Simulation summary

| formula | space group | theory | result |
|---|---|---|---|
| RbRu(NH3)6(ClO4)2Cl2 | #148 | hybrid DFT (HSE06) | magnitude of the largest Ru magnetic moment within atomic spheres 0.72 Bohr magnetons |
| La2MnVS6 (lanthanum manganese vanadium sulfide) | #14 | DFT (r2SCAN) | on-site magnetic moment m_Mn 3.82 Bohr magnetons; on-site magnetic moment m_V 1.62 Bohr magnetons |
| RuRh5 | P4/mmm | DFT (r2SCAN) | E_form 0.01 eV per atom |
| PdGaF6 (palladium gallium fluoride) | #2 | r2SCAN shifted to the HSE06 gap | refractive index at 589 nm for light polarized at 57° to b 1.71; refractive index at 589 nm for light polarized at 34° to b 1.80; refractive index n for 589 nm light polarised at 36° to the c axis 1.83 |
| Ti12In3Al | P4/mmm | DFT (r2SCAN) | on-site magnetic moment m_Al -0.05 Bohr magnetons |
| Pt5GaSn intermetallic | #123 | DFT (r2SCAN) | ε_2^inter(0.5 eV) 36; ε_2^inter(0.75 eV) 24; ε_2^inter(1 eV) 21; ε_2^inter(1.25 eV) 29; ε_2^inter(1.5 eV) 45; ε_2^inter(2 eV) 28 |
| LaNi2Al9 intermetallic | #191 | DFT (r2SCAN) | E_form -0.40 eV per atom |
| YPt4Al intermetallic | #65 | DFT (r2SCAN) | ε_2^inter(3 eV) 9.7; ε_2^inter(5 eV) 7.7 |